Computed values

Formula & Symmetry & Case & observed & Functional & Work function Φ [eV] \\
\hline
L10 CoNi & P4/mmm & (110) surface, 8.6 Å film & - & DFT-PBEsol & 4.87 \\
Ni₄Al & I4/m & (001) slab, t_film = 3.5 Å & - & DFT-r2SCAN & 4.82 \\
BaScSi & P4/nmm & (100) slab, t_film = 4.8 Å & - & DFT-PBEsol & 2.48 \\
Hf₂PdH₂ & I4/mmm & (101) slab, t_film = 9.2 Å & - & DFT-HSE06 & 3.64 \\
SrZn2Ge2 & P4/nmm & (100) surface, 6.5 Å film & - & DFT-HSE06 & 4.06 \\
Cu3Ge & P63/mmc & (0001) surface, 12.5 Å film & Cu3Ge (ε1 (orthorhombic), Pmmn): work function 4.47 eV (film, epitaxial on c-plane sapphire, twinned, average over surface, KPFM) & DFT-PBEsol & 4.76 \\
Au₃Ag₃In₂ & P3m1 & (112̄0) slab, t_film = 4.4 Å & - & DFT-PBEsol & 4.60 \\
Au₂Al & - & (110)-oriented slab, roughly 10 Å in thickness, outermost Au sites occupied by Ag & - & DFT-PBEsol & 4.47 \\